Relaxed structures from a DFT study of the reaction AsH2* + H* → AsH* + H2(g) (elimination from an adsorbed fragment; the group's H leaves with the other site's H) at the two atoms of one dimer (Ge-AsH2 and Ge-H) on otherwise H-covered Ge(001)-2×1

They can include metastable forms and reference structures, such as a clean host or a free molecule. Learned potentials proposed many of the starting structures, and made any amorphous part.

A slab (AsGe112H49), relaxed in r2SCAN+rVV10 with the first 64 atoms held:
162
Lattice="16.001 0 0 0 16.001 0 0 0 25" pbc="T T F"
H 2 0.829 6
H 6 0.829 6
H 10.001 0.829 6
H 14.001 0.829 6
H 2 3.171 6
H 6 3.171 6
H 10.001 3.171 6
H 14.001 3.171 6
H 2 4.829 6
H 6 4.829 6
H 10.001 4.829 6
H 14.001 4.829 6
H 2 7.171 6
H 6 7.171 6
H 10.001 7.171 6
H 14.001 7.171 6
H 2 8.83 6
H 6 8.83 6
H 10.001 8.83 6
H 14.001 8.83 6
H 2 11.172 6
H 6 11.172 6
H 10.001 11.172 6
H 14.001 11.172 6
H 2 12.83 6
H 6 12.83 6
H 10.001 12.83 6
H 14.001 12.83 6
H 2 15.172 6
H 6 15.172 6
H 10.001 15.172 6
H 14.001 15.172 6
Ge 2 2 7
Ge 6 2 7
Ge 10.001 2 7
Ge 14.001 2 7
Ge 2 6 7
Ge 6 6 7
Ge 10.001 6 7
Ge 14.001 6 7
Ge 2 10.001 7
Ge 6 10.001 7
Ge 10.001 10.001 7
Ge 14.001 10.001 7
Ge 2 14.001 7
Ge 6 14.001 7
Ge 10.001 14.001 7
Ge 14.001 14.001 7
Ge 0 2 8.414
Ge 4 2 8.414
Ge 8.001 2 8.414
Ge 12.001 2 8.414
Ge 0 6 8.414
Ge 4 6 8.414
Ge 8.001 6 8.414
Ge 12.001 6 8.414
Ge 0 10.001 8.414
Ge 4 10.001 8.414
Ge 8.001 10.001 8.414
Ge 12.001 10.001 8.414
Ge 0 14.001 8.414
Ge 4 14.001 8.414
Ge 8.001 14.001 8.414
Ge 12.001 14.001 8.414
Ge 4.031 0 9.822
Ge 7.969 0 9.823
Ge 12.032 0 9.823
Ge 15.969 0 9.823
Ge 4.03 4 9.822
Ge 7.969 4.001 9.822
Ge 12.032 4 9.822
Ge 15.97 4 9.822
Ge 4.031 8 9.822
Ge 7.969 8.001 9.822
Ge 12.033 8 9.822
Ge 15.969 8.001 9.823
Ge 4.031 12.001 9.822
Ge 7.969 12.001 9.823
Ge 12.033 12.001 9.822
Ge 15.97 12.001 9.822
Ge 2 0 11.149
Ge 10 0 11.15
Ge 2 4 11.15
Ge 10.001 4.001 11.149
Ge 2 8 11.15
Ge 10.001 8 11.149
Ge 2 12 11.15
Ge 10.001 12.001 11.149
Ge 6 0 11.32
Ge 14 0 11.321
Ge 5.999 3.999 11.319
Ge 14.001 4 11.32
Ge 5.999 8.001 11.319
Ge 14.001 8 11.321
Ge 5.999 12.001 11.319
Ge 14.001 12.001 11.32
Ge 1.999 2 12.513
Ge 10 2.001 12.513
Ge 2 6 12.513
Ge 10.003 6.001 12.513
Ge 2.001 10 12.514
Ge 10.004 10 12.512
Ge 2 14.001 12.513
Ge 10 14 12.513
Ge 5.999 2 12.782
Ge 14 2 12.784
Ge 5.997 6 12.78
Ge 14.001 5.999 12.783
Ge 5.997 10.001 12.78
Ge 14.002 10.002 12.783
Ge 5.999 14.001 12.782
Ge 14 14 12.783
Ge 0.118 2 14.073
Ge 3.882 2 14.072
Ge 8.117 2.001 14.071
Ge 11.881 2 14.073
Ge 0.118 6 14.072
Ge 3.882 6.001 14.074
Ge 8.115 6.003 14.065
Ge 11.884 5.999 14.075
Ge 0.119 10.001 14.072
Ge 3.883 9.999 14.074
Ge 8.116 9.998 14.064
Ge 11.885 10.001 14.074
Ge 0.118 14.001 14.073
Ge 3.882 14 14.072
Ge 8.117 14.001 14.073
Ge 11.882 14 14.073
Ge 0.752 0 15.333
Ge 3.248 0 15.333
Ge 8.752 0.001 15.333
Ge 11.247 0 15.334
Ge 0.753 4 15.333
Ge 3.248 4 15.333
Ge 8.749 4.004 15.33
Ge 11.245 4 15.335
Ge 0.753 8 15.333
Ge 3.249 8 15.337
Ge 8.744 8.001 15.341
Ge 11.246 8 15.332
Ge 0.753 12.001 15.334
Ge 3.248 12 15.334
Ge 8.75 11.997 15.33
Ge 11.245 12 15.335
H 0.217 -0.001 16.775
H 3.784 0 16.775
H 8.215 0.001 16.775
H 11.782 0 16.776
H 0.216 3.999 16.775
H 3.783 4 16.775
H 8.212 4.001 16.773
H 11.778 4.001 16.778
H 0.214 8 16.774
H 3.783 8 16.779
H 11.766 8.001 16.78
H 0.216 12 16.775
H 3.784 12.002 16.776
H 8.212 11.994 16.772
H 11.779 12.001 16.778
As 7.737 8.002 17.566
H 8.594 6.831 18.017
H 8.751 9.003 18.096

A slab (AsGe112H47), relaxed in r2SCAN+rVV10 with the first 64 atoms held:
160
Lattice="16.001 0 0 0 16.001 0 0 0 25" pbc="T T F"
H 2 0.829 6
H 6 0.829 6
H 10.001 0.829 6
H 14.001 0.829 6
H 2 3.171 6
H 6 3.171 6
H 10.001 3.171 6
H 14.001 3.171 6
H 2 4.829 6
H 6 4.829 6
H 10.001 4.829 6
H 14.001 4.829 6
H 2 7.171 6
H 6 7.171 6
H 10.001 7.171 6
H 14.001 7.171 6
H 2 8.83 6
H 6 8.83 6
H 10.001 8.83 6
H 14.001 8.83 6
H 2 11.172 6
H 6 11.172 6
H 10.001 11.172 6
H 14.001 11.172 6
H 2 12.83 6
H 6 12.83 6
H 10.001 12.83 6
H 14.001 12.83 6
H 2 15.172 6
H 6 15.172 6
H 10.001 15.172 6
H 14.001 15.172 6
Ge 2 2 7
Ge 6 2 7
Ge 10.001 2 7
Ge 14.001 2 7
Ge 2 6 7
Ge 6 6 7
Ge 10.001 6 7
Ge 14.001 6 7
Ge 2 10.001 7
Ge 6 10.001 7
Ge 10.001 10.001 7
Ge 14.001 10.001 7
Ge 2 14.001 7
Ge 6 14.001 7
Ge 10.001 14.001 7
Ge 14.001 14.001 7
Ge 0 2 8.414
Ge 4 2 8.414
Ge 8.001 2 8.414
Ge 12.001 2 8.414
Ge 0 6 8.414
Ge 4 6 8.414
Ge 8.001 6 8.414
Ge 12.001 6 8.414
Ge 0 10.001 8.414
Ge 4 10.001 8.414
Ge 8.001 10.001 8.414
Ge 12.001 10.001 8.414
Ge 0 14.001 8.414
Ge 4 14.001 8.414
Ge 8.001 14.001 8.414
Ge 12.001 14.001 8.414
Ge 4.031 0 9.822
Ge 7.968 0 9.822
Ge 12.032 0 9.822
Ge 15.97 0 9.822
Ge 4.03 4 9.821
Ge 7.97 4.002 9.823
Ge 12.032 4 9.823
Ge 15.97 4.001 9.822
Ge 4.032 8 9.822
Ge 7.968 8.001 9.823
Ge 12.034 8 9.822
Ge 15.97 8 9.823
Ge 4.03 12.002 9.821
Ge 7.97 12 9.824
Ge 12.032 12 9.823
Ge 15.97 12.001 9.823
Ge 2 0 11.149
Ge 10 0 11.146
Ge 2 4 11.149
Ge 2 8.001 11.149
Ge 10.003 8.001 11.148
Ge 2 12 11.149
Ge 10.003 4.002 11.152
Ge 10.003 12 11.153
Ge 5.999 0 11.32
Ge 14.001 -0.001 11.32
Ge 5.998 3.999 11.317
Ge 14.001 3.999 11.321
Ge 5.999 8.001 11.322
Ge 14.002 8.001 11.322
Ge 5.997 12.003 11.317
Ge 14 12.001 11.321
Ge 2 2 12.511
Ge 10.001 1.998 12.509
Ge 2 6 12.512
Ge 9.999 6.01 12.518
Ge 2.002 10 12.513
Ge 9.998 9.993 12.517
Ge 2 14 12.512
Ge 10 14.003 12.511
Ge 5.999 2 12.781
Ge 14 1.999 12.782
Ge 5.995 5.998 12.78
Ge 14.001 6 12.783
Ge 5.996 10.005 12.778
Ge 14 10 12.785
Ge 5.999 14.001 12.781
Ge 14 14.001 12.783
Ge 0.118 2 14.071
Ge 3.882 2 14.071
Ge 8.118 2.001 14.067
Ge 11.881 1.997 14.07
Ge 0.118 6 14.071
Ge 3.881 6 14.072
Ge 8.11 5.997 14.069
Ge 11.888 6.012 14.087
Ge 0.119 10.001 14.071
Ge 3.883 10 14.073
Ge 8.11 10.003 14.065
Ge 11.887 9.987 14.087
Ge 0.118 14 14.071
Ge 3.882 14 14.071
Ge 8.117 14.002 14.07
Ge 11.881 14.001 14.07
Ge 0.752 0 15.331
Ge 3.248 -0.001 15.332
Ge 8.752 0.002 15.331
Ge 11.247 -0.001 15.332
Ge 0.752 4 15.332
Ge 3.248 4 15.333
Ge 8.753 4 15.331
Ge 11.248 3.999 15.326
Ge 0.753 8 15.331
Ge 3.25 8 15.335
Ge 0.753 12 15.332
Ge 3.248 12 15.333
Ge 8.749 12 15.328
Ge 11.245 12 15.327
Ge 8.696 8.007 15.363
Ge 11.249 7.999 15.397
H 0.216 -0.001 16.773
H 3.784 0 16.774
H 8.214 0.003 16.772
H 11.782 0.001 16.774
H 0.217 4 16.774
H 3.784 4 16.775
H 8.217 3.989 16.773
H 11.78 3.993 16.769
H 0.216 7.999 16.772
H 3.781 8 16.778
H 0.216 12 16.774
H 3.784 12.002 16.775
H 8.213 11.999 16.77
H 11.779 12.008 16.769
As 7.593 8.055 17.496
H 7.988 6.607 17.768

A slab (AsGe112H47), relaxed in r2SCAN+rVV10 with the first 64 atoms held:
160
Lattice="16.001 0 0 0 16.001 0 0 0 25" pbc="T T F"
H 2 0.829 6
H 6 0.829 6
H 10.001 0.829 6
H 14.001 0.829 6
H 2 3.171 6
H 6 3.171 6
H 10.001 3.171 6
H 14.001 3.171 6
H 2 4.829 6
H 6 4.829 6
H 10.001 4.829 6
H 14.001 4.829 6
H 2 7.171 6
H 6 7.171 6
H 10.001 7.171 6
H 14.001 7.171 6
H 2 8.83 6
H 6 8.83 6
H 10.001 8.83 6
H 14.001 8.83 6
H 2 11.172 6
H 6 11.172 6
H 10.001 11.172 6
H 14.001 11.172 6
H 2 12.83 6
H 6 12.83 6
H 10.001 12.83 6
H 14.001 12.83 6
H 2 15.172 6
H 6 15.172 6
H 10.001 15.172 6
H 14.001 15.172 6
Ge 2 2 7
Ge 6 2 7
Ge 10.001 2 7
Ge 14.001 2 7
Ge 2 6 7
Ge 6 6 7
Ge 10.001 6 7
Ge 14.001 6 7
Ge 2 10.001 7
Ge 6 10.001 7
Ge 10.001 10.001 7
Ge 14.001 10.001 7
Ge 2 14.001 7
Ge 6 14.001 7
Ge 10.001 14.001 7
Ge 14.001 14.001 7
Ge 0 2 8.414
Ge 4 2 8.414
Ge 8.001 2 8.414
Ge 12.001 2 8.414
Ge 0 6 8.414
Ge 4 6 8.414
Ge 8.001 6 8.414
Ge 12.001 6 8.414
Ge 0 10.001 8.414
Ge 4 10.001 8.414
Ge 8.001 10.001 8.414
Ge 12.001 10.001 8.414
Ge 0 14.001 8.414
Ge 4 14.001 8.414
Ge 8.001 14.001 8.414
Ge 12.001 14.001 8.414
Ge 4.031 0 9.822
Ge 7.969 0 9.822
Ge 12.032 0 9.822
Ge 15.97 0 9.822
Ge 4.029 3.999 9.821
Ge 7.966 3.998 9.817
Ge 12.035 3.997 9.817
Ge 15.971 4 9.821
Ge 4.034 8 9.826
Ge 7.979 8.001 9.832
Ge 12.022 8 9.832
Ge 15.967 8.001 9.826
Ge 4.03 12.001 9.821
Ge 7.966 12.004 9.817
Ge 12.034 12.003 9.817
Ge 15.971 12.001 9.821
Ge 2 0 11.15
Ge 10 0 11.149
Ge 10.001 3.991 11.133
Ge 2 12 11.15
Ge 10 12.009 11.133
Ge 2 4 11.15
Ge 2 8 11.15
Ge 10 8.002 11.184
Ge 6 -0.001 11.32
Ge 14.001 0 11.32
Ge 5.999 3.997 11.315
Ge 14.002 3.997 11.315
Ge 6.006 8.001 11.327
Ge 13.994 8.001 11.327
Ge 5.999 12.003 11.316
Ge 14.002 12.003 11.316
Ge 2 2 12.513
Ge 10 2.001 12.505
Ge 1.999 6 12.513
Ge 10 5.976 12.522
Ge 2 10.001 12.514
Ge 10.001 10.027 12.522
Ge 2 14.001 12.513
Ge 10 14 12.505
Ge 5.998 2 12.782
Ge 14.002 2 12.782
Ge 5.994 5.992 12.783
Ge 14.007 5.992 12.783
Ge 5.996 10.008 12.785
Ge 14.004 10.008 12.785
Ge 5.999 14 12.782
Ge 14.002 14 12.782
Ge 0.118 2 14.073
Ge 3.881 2 14.073
Ge 8.12 1.994 14.066
Ge 11.881 1.994 14.066
Ge 8.109 5.949 14.079
Ge 11.892 5.949 14.078
Ge 0.12 5.999 14.075
Ge 3.879 5.999 14.075
Ge 0.12 10.002 14.075
Ge 3.88 10.001 14.075
Ge 8.112 10.048 14.082
Ge 11.889 10.048 14.083
Ge 0.118 14.001 14.073
Ge 3.882 14 14.073
Ge 8.12 14.006 14.066
Ge 11.88 14.006 14.066
Ge 8.761 7.998 15.215
Ge 11.24 7.998 15.214
Ge 0.752 -0.001 15.334
Ge 3.247 -0.001 15.334
Ge 8.754 0 15.329
Ge 11.247 0 15.329
Ge 0.752 3.999 15.336
Ge 3.247 3.998 15.335
Ge 0.752 8.001 15.335
Ge 3.248 8 15.335
Ge 0.752 12.002 15.336
Ge 3.247 12.001 15.336
Ge 8.755 3.971 15.359
Ge 11.246 3.971 15.358
Ge 8.754 12.03 15.359
Ge 11.246 12.03 15.359
H 0.216 -0.001 16.776
H 3.783 0 16.776
H 8.214 0 16.769
H 11.787 0.001 16.769
H 0.216 3.997 16.777
H 3.783 3.999 16.777
H 8.214 3.968 16.798
H 11.787 3.969 16.798
H 0.215 8 16.776
H 3.785 8 16.776
H 0.215 12.002 16.777
H 3.784 12.003 16.778
H 8.211 12.032 16.797
H 11.789 12.034 16.797
H 10.001 6.544 17.418
As 10 8.069 17.357
